First-principles data

At the r2SCAN level, CeOs$_{2}$Si$_{2}$ (I4/mmm) shows a plasma energy of 3.28 eV, a v$_{F}$,rms of 2.90 ×10⁵ m/s, an interconnect figure of merit ρλ of 16.6 ×10⁻¹⁶ Ω m², a minimum plasma frequency of 2.87 eV, an ω$_{p}$,max of 3.98 eV and a ρλ product along the best axis of 13.2 ×10⁻¹⁶ Ω m².
At the r2SCAN level, RuIrGa$_{2}$ (P4/mmm) shows a plasma energy of 6.52 eV, a v$_{F}$,rms of 9.40 ×10⁵ m/s, an interconnect figure of merit ρλ of 11.0 ×10⁻¹⁶ Ω m², a minimum plasma frequency of 6.47 eV, an ω$_{p}$,max of 6.54 eV and a ρλ product along the best axis of 10.7 ×10⁻¹⁶ Ω m².
At the r2SCAN level, ScZrCu4Ga2 (P-6m2) shows a plasma energy of 4.06 eV, a v$_{F}$,rms of 5.25 ×10⁵ m/s, an interconnect figure of merit ρλ of 16.5 ×10⁻¹⁶ Ω m², a minimum plasma frequency of 3.05 eV, an ω$_{p}$,max of 4.47 eV and a ρλ product along the best axis of 14.1 ×10⁻¹⁶ Ω m².
According to r2SCAN, Mg5Ga (Amm2) has a plasma energy of 6.49 eV, a v$_{F}$,rms of 9.75 ×10⁵ m/s, an interconnect figure of merit ρλ of 12.1 ×10⁻¹⁶ Ω m², a minimum plasma frequency of 6.09 eV, an ω$_{p}$,max of 6.88 eV and a ρλ product along the best axis of 10.9 ×10⁻¹⁶ Ω m².
According to r2SCAN, gamma-iron disilicide has a plasma energy of 5.47 eV, a v$_{F}$,rms of 4.46 ×10⁵ m/s and an interconnect figure of merit ρλ of 8.44 ×10⁻¹⁶ Ω m².
According to r2SCAN, Fe3NiPt12 (P4/mmm) has a plasma energy of 5.12 eV, a v$_{F}$,rms of 4.64 ×10⁵ m/s, an interconnect figure of merit ρλ of 10.3 ×10⁻¹⁶ Ω m², a minimum plasma frequency of 4.61 eV, an ω$_{p}$,max of 5.36 eV and a ρλ product along the best axis of 9.30 ×10⁻¹⁶ Ω m².
At the r2SCAN level, Ti3Ir4Zn (Pmma) shows a plasma energy of 3.56 eV, a v$_{F}$,rms of 3.05 ×10⁵ m/s, an interconnect figure of merit ρλ of 12.7 ×10⁻¹⁶ Ω m², a minimum plasma frequency of 1.94 eV, an ω$_{p}$,max of 4.16 eV and a ρλ product along the best axis of 9.54 ×10⁻¹⁶ Ω m².
At the r2SCAN level, Mg14AlSi (P-6m2) shows a plasma energy of 5.25 eV, a v$_{F}$,rms of 7.48 ×10⁵ m/s, an interconnect figure of merit ρλ of 14.1 ×10⁻¹⁶ Ω m², a minimum plasma frequency of 5.11 eV, an ω$_{p}$,max of 5.52 eV and a ρλ product along the best axis of 13.0 ×10⁻¹⁶ Ω m².
According to r2SCAN, Sc$_{4}$ZnAl$_{3}$ (R-3m) has a plasma energy of 3.48 eV, a v$_{F}$,rms of 4.52 ×10⁵ m/s, an interconnect figure of merit ρλ of 19.8 ×10⁻¹⁶ Ω m², a minimum plasma frequency of 3.42 eV, an ω$_{p}$,max of 3.51 eV and a ρλ product along the best axis of 19.4 ×10⁻¹⁶ Ω m².
At the r2SCAN level, Sc$_{5}$Si$_{2}$S$_{2}$ (Cmce) shows a plasma energy of 2.14 eV, a v$_{F}$,rms of 2.20 ×10⁵ m/s, an interconnect figure of merit ρλ of 25.3 ×10⁻¹⁶ Ω m², a minimum plasma frequency of 1.98 eV, an ω$_{p}$,max of 2.42 eV and a ρλ product along the best axis of 20.3 ×10⁻¹⁶ Ω m².
According to r2SCAN+rVV10, Sr$_{2}$PdBi$_{2}$ (C2/m) has a plasma energy of 2.61 eV, a v$_{F}$,rms of 3.65 ×10⁵ m/s, an interconnect figure of merit ρλ of 30.6 ×10⁻¹⁶ Ω m², a minimum plasma frequency of 1.99 eV, an ω$_{p}$,max of 2.88 eV and a ρλ product along the best axis of 25.4 ×10⁻¹⁶ Ω m².
According to r2SCAN, Pu$_{3}$BiH$_{3}$ (Pm-3n) has a plasma energy of 1.34 eV, a v$_{F}$,rms of 1.12 ×10⁵ m/s, an interconnect figure of merit ρλ of 40.4 ×10⁻¹⁶ Ω m² and a spin polarization of the current of 76 %.
At the r2SCAN+rVV10 level, La$_{3}$YAs$_{4}$ (Cmmm) shows a plasma energy of 0.61 eV, a v$_{F}$,rms of 3.16 ×10⁵ m/s, an interconnect figure of merit ρλ of 459 ×10⁻¹⁶ Ω m², a minimum plasma frequency of 0.58 eV, an ω$_{p}$,max of 0.66 eV and a ρλ product along the best axis of 390 ×10⁻¹⁶ Ω m².
According to r2SCAN, Ni$_{5}$Si$_{3}$ (I4cm) has a plasma energy of 2.46 eV, a v$_{F}$,rms of 3.09 ×10⁵ m/s, an interconnect figure of merit ρλ of 27.1 ×10⁻¹⁶ Ω m², a minimum plasma frequency of 1.63 eV, an ω$_{p}$,max of 3.59 eV and a ρλ product along the best axis of 14.0 ×10⁻¹⁶ Ω m².
At the r2SCAN level, PtGaO$_{2}$ (R-3m) shows a plasma energy of 4.56 eV, a v$_{F}$,rms of 9.03 ×10⁵ m/s, an interconnect figure of merit ρλ of 22.8 ×10⁻¹⁶ Ω m², a minimum plasma frequency of 0.49 eV, an ω$_{p}$,max of 5.57 eV and a ρλ product along the best axis of 15.3 ×10⁻¹⁶ Ω m².
According to r2SCAN, SrCu$_{3}$Zn$_{2}$ (Cmcm) has a plasma energy of 4.43 eV, a v$_{F}$,rms of 5.42 ×10⁵ m/s, an interconnect figure of merit ρλ of 15.0 ×10⁻¹⁶ Ω m², a minimum plasma frequency of 3.36 eV, an ω$_{p}$,max of 4.95 eV and a ρλ product along the best axis of 12.4 ×10⁻¹⁶ Ω m².
According to r2SCAN, Hf$_{3}$Ni$_{2}$Zn (P4/mmm) has a plasma energy of 4.07 eV, a v$_{F}$,rms of 3.50 ×10⁵ m/s, an interconnect figure of merit ρλ of 11.0 ×10⁻¹⁶ Ω m², a minimum plasma frequency of 3.84 eV, an ω$_{p}$,max of 4.18 eV and a ρλ product along the best axis of 10.8 ×10⁻¹⁶ Ω m².
According to r2SCAN, La$_{2}$Pd$_{5}$Sn$_{2}$ (P4/mmm) has a plasma energy of 4.07 eV, a v$_{F}$,rms of 5.40 ×10⁵ m/s, an interconnect figure of merit ρλ of 17.6 ×10⁻¹⁶ Ω m², a minimum plasma frequency of 4.05 eV, an ω$_{p}$,max of 4.12 eV and a ρλ product along the best axis of 16.6 ×10⁻¹⁶ Ω m².
At the r2SCAN level, Ca3Pd2Pt7 (R-3m) shows a plasma energy of 3.78 eV, a v$_{F}$,rms of 4.60 ×10⁵ m/s, an interconnect figure of merit ρλ of 17.3 ×10⁻¹⁶ Ω m², a minimum plasma frequency of 1.95 eV, an ω$_{p}$,max of 4.42 eV and a ρλ product along the best axis of 13.0 ×10⁻¹⁶ Ω m².
According to r2SCAN, Sr$_{2}$Pd$_{3}$AgAl$_{4}$ (P-4m2) has a plasma energy of 4.80 eV, a v$_{F}$,rms of 5.83 ×10⁵ m/s, an interconnect figure of merit ρλ of 13.5 ×10⁻¹⁶ Ω m², a minimum plasma frequency of 3.95 eV, an ω$_{p}$,max of 5.17 eV and a ρλ product along the best axis of 11.2 ×10⁻¹⁶ Ω m².
According to r2SCAN, Ba8SrCa2 (C2/m) has a plasma energy of 1.17 eV, a v$_{F}$,rms of 2.17 ×10⁵ m/s, an interconnect figure of merit ρλ of 86.2 ×10⁻¹⁶ Ω m², a minimum plasma frequency of 0.95 eV, an ω$_{p}$,max of 1.31 eV and a ρλ product along the best axis of 74.1 ×10⁻¹⁶ Ω m².
At the r2SCAN level, BaMgGa2 (P21/m) shows a plasma energy of 2.59 eV, a v$_{F}$,rms of 4.40 ×10⁵ m/s, an interconnect figure of merit ρλ of 33.6 ×10⁻¹⁶ Ω m², a minimum plasma frequency of 1.34 eV, an ω$_{p}$,max of 3.27 eV and a ρλ product along the best axis of 21.1 ×10⁻¹⁶ Ω m².
According to r2SCAN, Mn$_{4}$Pt$_{15}$Zn (P4/mmm) has a plasma energy of 5.03 eV, a v$_{F}$,rms of 4.42 ×10⁵ m/s, an interconnect figure of merit ρλ of 9.47 ×10⁻¹⁶ Ω m², a minimum plasma frequency of 4.71 eV, an ω$_{p}$,max of 5.19 eV and a ρλ product along the best axis of 8.82 ×10⁻¹⁶ Ω m².
According to r2SCAN, YMn2Si3 (yttrium manganese silicide) (Cmcm) has a plasma energy of 2.04 eV, a v$_{F}$,rms of 2.74 ×10⁵ m/s, an interconnect figure of merit ρλ of 35.4 ×10⁻¹⁶ Ω m², a minimum plasma frequency of 1.89 eV, an ω$_{p}$,max of 2.23 eV and a ρλ product along the best axis of 29.2 ×10⁻¹⁶ Ω m².
At the r2SCAN level, KSrF$_{4}$ (I4$_{1}$/amd) shows a plasma energy of 1.56 eV, a v$_{F}$,rms of 2.77 ×10⁵ m/s, an interconnect figure of merit ρλ of 60.6 ×10⁻¹⁶ Ω m², a minimum plasma frequency of 0.16 eV, an ω$_{p}$,max of 2.69 eV and a ρλ product along the best axis of 20.5 ×10⁻¹⁶ Ω m².
At the r2SCAN+rVV10 level, La8P3NSe4 (R-3m) shows a plasma energy of 3.04 eV, a v$_{F}$,rms of 5.44 ×10⁵ m/s, an interconnect figure of merit ρλ of 30.3 ×10⁻¹⁶ Ω m², a minimum plasma frequency of 2.62 eV, an ω$_{p}$,max of 3.23 eV and a ρλ product along the best axis of 27.4 ×10⁻¹⁶ Ω m².
According to r2SCAN, Sr$_{3}$AlSn$_{3}$ (C2/m) has a plasma energy of 1.47 eV, a v$_{F}$,rms of 3.30 ×10⁵ m/s, an interconnect figure of merit ρλ of 79.0 ×10⁻¹⁶ Ω m², a minimum plasma frequency of 1.13 eV, an ω$_{p}$,max of 1.92 eV and a ρλ product along the best axis of 49.3 ×10⁻¹⁶ Ω m².
At the r2SCAN level, Zr2TaAl (P4/mmm) shows a plasma energy of 4.26 eV, a v$_{F}$,rms of 3.66 ×10⁵ m/s, an interconnect figure of merit ρλ of 10.6 ×10⁻¹⁶ Ω m², a minimum plasma frequency of 2.62 eV, an ω$_{p}$,max of 4.88 eV and a ρλ product along the best axis of 8.25 ×10⁻¹⁶ Ω m².
According to r2SCAN, Fe$_{4}$Ga (I4/m) has a plasma energy of 6.20 eV, a v$_{F}$,rms of 5.32 ×10⁵ m/s, an interconnect figure of merit ρλ of 9.24 ×10⁻¹⁶ Ω m², a minimum plasma frequency of 6.20 eV, an ω$_{p}$,max of 6.21 eV and a ρλ product along the best axis of 9.22 ×10⁻¹⁶ Ω m².
According to r2SCAN, Y3Pt5Si (Imma) has a plasma energy of 3.17 eV, a v$_{F}$,rms of 4.05 ×10⁵ m/s, an interconnect figure of merit ρλ of 21.3 ×10⁻¹⁶ Ω m², a minimum plasma frequency of 2.47 eV, an ω$_{p}$,max of 4.14 eV and a ρλ product along the best axis of 12.8 ×10⁻¹⁶ Ω m².
At the r2SCAN+rVV10 level, Ba$_{2}$Au$_{3}$InSb$_{4}$ (P-4m2) shows a plasma energy of 4.44 eV, a v$_{F}$,rms of 8.57 ×10⁵ m/s, an interconnect figure of merit ρλ of 23.1 ×10⁻¹⁶ Ω m², a minimum plasma frequency of 1.27 eV, an ω$_{p}$,max of 5.36 eV and a ρλ product along the best axis of 16.2 ×10⁻¹⁶ Ω m².
At the r2SCAN level, Sc$_{6}$NiSe$_{2}$ (P-62m) shows a plasma energy of 2.21 eV, a v$_{F}$,rms of 1.90 ×10⁵ m/s, an interconnect figure of merit ρλ of 21.9 ×10⁻¹⁶ Ω m², a minimum plasma frequency of 1.38 eV, an ω$_{p}$,max of 3.29 eV and a ρλ product along the best axis of 10.7 ×10⁻¹⁶ Ω m².